DFT results

Q: What does HSE06 + transition-state theory with a kT/h prefactor give for an O vacancy near the SiO2/Si0.5Ge0.5(001) interface, with Si0.5Ge0.5 strained to Si (0.9 Å into the Si0.5Ge0.5 from interface 1, total charge 0, reaction: Si-Si + H2O → Si-OH + H-Si) (remark: one path at one site in one model; the bonds that change differ from those named; the reactants have a lower arrangement; not checked against measurements)?
A: The log10 of the zero-point-energy-corrected forward reaction frequency in Hz (s⁻¹) at 125 °C is 9.8 and the log10 of the zero-point-energy-corrected forward reaction frequency in Hz (s⁻¹) at 400 °C is 11.3.